Calculated properties

compound & system & functional & cell volume per atom [Å3/atom] \\
\hline
rocksalt HfC & biaxially strained by +3% in the (111) plane & PET-OMAD-S (machine-learned potential) & 12.7 \\
CrB-type YGe & -3.6% strain applied along the [100] axis & MS-B86bl & 22.5 \\